Ni₆CuAl [Fm-3m] / r2SCAN / formation energy: -0.2 eV per atom
ZnInAsSe [Pmn2₁] / r²SCAN+rVV10 / formation energy: -0.6 eV per atom